Calculated properties

When TbNi2Ge2 in I4/mmm is calculated with r2SCAN, the vibrational Helmholtz free energy at 50 K is 30 meV per atom, the vibrational Helmholtz free energy at 100 K is 25 meV per atom, the vibrational Helmholtz free energy at 200 K is 5 meV per atom, the vibrational Helmholtz free energy at 298 K is -26 meV per atom, the vibrational Helmholtz free energy at 600 K is -164 meV per atom and the vibrational Helmholtz free energy at 1000 K is -406 meV per atom. We ran r2SCAN+rVV10 on MgCdTe₂ in Pmc2₁ and found that its vibrational Helmholtz free energy at 50 K is 22 meV per atom, its vibrational Helmholtz free energy at 100 K is 15 meV per atom, its vibrational Helmholtz free energy at 200 K is -13 meV per atom, its vibrational Helmholtz free energy at 298 K is -52 meV per atom, its vibrational Helmholtz free energy at 600 K is -215 meV per atom and its vibrational Helmholtz free energy at 1000 K is -492 meV per atom.